Calculations on F(O) in rhombohedral MnO (R-3m, #166) (1 out of 14) with DFT-r2SCAN (remark: doubtful) yield a cell spin magnetic moment of 0.000 Bohr magnetons and a largest on-site spin moment of 4.165 Bohr magnetons.

With DFT-PBE, we obtain for N(O) (next to 3 Ca and 3 Sr) in trigonal Sr2CaO3 (P-3m1, #164) (-2.4% biaxial strain in the (0001) plane (cubic {111}), 16.7% N substitution) a cell spin magnetic moment of 1 Bohr magnetons.

Calculations on As(Se) (site 2 of 2) in trigonal In4TeSe2S (P3m1, #156) (1 out of 8) with PBE+D3(BJ) (remark: doubtful: the moment doesn't fit the electron count, so bands are partly filled on this k-mesh) yield a cell spin magnetic moment of 0.732 Bohr magnetons and a largest on-site spin moment of 0.066 Bohr magnetons.

With DFT (LDA), we obtain for V(O)^0 (next to 2 W) in monoclinic HfWO5 (C2, #5) (periodic cell with 28 atoms) (remark: doubtful: the moment doesn't fit the electron count, so bands are partly filled on this k-mesh) a cell spin magnetic moment of 1.278 Bohr magnetons and a largest on-site spin moment of 0.493 Bohr magnetons.

Calculations on O substituting for N (next to 3 In and 3 Sc) in YScIn2N4 (R3m) (25% O) with RPBE (remark: doubtful) yield a cell spin magnetic moment of 0.362 Bohr magnetons and a largest on-site spin moment of 0.102 Bohr magnetons.

With DFT-r2SCAN, we obtain for Ag(Zn) (site 2 of 2) in rhombohedral MgZnO2 (R3m, #160) (1 out of 8) a cell spin magnetic moment of 1 Bohr magnetons and a largest on-site spin moment of 0.305 Bohr magnetons.

Calculations on P substituting for O (site 3 of 3) in Ta2O5 (Cmmm) (5% P) with DFT-PBE yield a cell spin magnetic moment of 1 Bohr magnetons and a largest on-site spin moment of 0.408 Bohr magnetons.

Calculations on V(Ge)^0 in orthorhombic MgGeCS (Pmm2, #25) (periodic cell with 32 atoms) with DFT-PBEsol (remark: doubtful: the moment doesn't fit the electron count, so bands are partly filled on this k-mesh) yield a cell spin magnetic moment of 1.708 Bohr magnetons and a largest on-site spin moment of 0.341 Bohr magnetons.

With r²SCAN+D3(BJ)-ATM, we obtain for F(O) (site 5 of 6) in monoclinic MgSnO2 (Cm, #8) (1 out of 16) a cell spin magnetic moment of 1 Bohr magnetons and a largest on-site spin moment of 0.026 Bohr magnetons.

Calculations on N(O) (site 5 of 5) in orthorhombic Ba2TiSnO6 (Pmm2, #25) (1 out of 24) with DFT-PBE yield a cell spin magnetic moment of 1 Bohr magnetons.

Calculations on a neutral Al vacancy (site 1 of 3) in InAl3N4 (Cm) (32-atom cell) with DFT-PBEsol (remark: doubtful: the moment doesn't fit the electron count, so bands are partly filled on this k-mesh) yield a cell spin magnetic moment of 1.71 Bohr magnetons and a largest on-site spin moment of 0.422 Bohr magnetons.

Calculations on V(Te)^0 (site 2 of 4) in a sheet of Sb4AsTe4Br (periodic cell with 20 atoms) with DFT-PBEsol (remark: doubtful) yield a cell spin magnetic moment of 0.217 Bohr magnetons and a largest on-site spin moment of 0.049 Bohr magnetons.

With PBE+U, we obtain for Cl(O) (2-fold site) in tetragonal PbTiO3 (P4mm, #99) (1 out of 18) a cell spin magnetic moment of 1 Bohr magnetons and a largest on-site spin moment of 0.709 Bohr magnetons.

With DFT-PBE, we obtain for V(As)^0 in orthorhombic Mg6As2BiSb (Fmm2, #42) (periodic cell with 30 atoms) (remark: doubtful: the moment doesn't fit the electron count, so bands are partly filled on this k-mesh) a cell spin magnetic moment of 0.778 Bohr magnetons and a largest on-site spin moment of 0.030 Bohr magnetons.

Calculations on N(O) (site 4 of 4) in monoclinic MgCuO2 (P2_1/m, #11) (6.25% N substitution) with DFT-r2SCAN (remark: doubtful: the moment doesn't fit the electron count, so bands are partly filled on this k-mesh) yield a cell spin magnetic moment of 1.315 Bohr magnetons and a largest on-site spin moment of 0.435 Bohr magnetons.

Calculations on a neutral C vacancy in C (I41/amd) (under -1% of biaxial strain in the (001) plane, 32-atom cell) with DFT (LDA) yield a cell spin magnetic moment of 1.996 Bohr magnetons and a largest on-site spin moment of 0.191 Bohr magnetons.

Calculations on Sb(Si) in 2H-SiC (biaxial ε∥ = -0.75% on (0001), 25% Sb) with LDA (VWN) (remark: doubtful) yield a cell spin magnetic moment of 0.000 Bohr magnetons and a largest on-site spin moment of 0.000 Bohr magnetons.

Calculations on H(i)^0 in enargite-type Cu3PS4 (periodic cell with 32 atoms) with DFT-r2SCAN (remark: doubtful: the moment doesn't fit the electron count, so bands are partly filled on this k-mesh) yield a cell spin magnetic moment of 0.852 Bohr magnetons and a largest on-site spin moment of 0.137 Bohr magnetons.

With DFT-PBEsol, we obtain for Bi(Ge) in hexagonal Ge3Si3N8 (P-6, #174) (1 out of 6) (remark: doubtful) a cell spin magnetic moment of 0.500 Bohr magnetons and a largest on-site spin moment of 0.098 Bohr magnetons.

With r²SCAN+rVV10, we obtain for a neutral W vacancy (next to 6 S) in W2Mo2S5Se3 (P3m1) (48-atom cell) (remark: doubtful: the moment doesn't fit the electron count, so bands are partly filled on this k-mesh) a cell spin magnetic moment of 1.329 Bohr magnetons and a largest on-site spin moment of 0.100 Bohr magnetons.

Calculations on P(Te) (site 3 of 6) in rhombohedral Hg6ZnSeTe6 (R3m, #160) (16.7% P substitution) with DFT-PBE (remark: doubtful) yield a cell spin magnetic moment of 0.137 Bohr magnetons and a largest on-site spin moment of 0.025 Bohr magnetons.

Calculations on Al(Zr) (4-fold site) in cubic Zr3N4 (Fd-3m, #227) (16.7% Al substitution) with revPBE yield a cell spin magnetic moment of 0.952 Bohr magnetons and a largest on-site spin moment of 0.106 Bohr magnetons.

With DFT-PBEsol, we obtain for V(O)^0 in spinel Co3O4 (periodic cell with 28 atoms) a cell spin magnetic moment of 0.056 Bohr magnetons and a largest on-site spin moment of 2.031 Bohr magnetons.

With PBE0, we obtain for Sb(S) (next to 3 Mg and 1 Zn) in monoclinic Mg2CdZnS4 (Pm, #6) (1 out of 16) (remark: doubtful) a cell spin magnetic moment of 1 Bohr magnetons.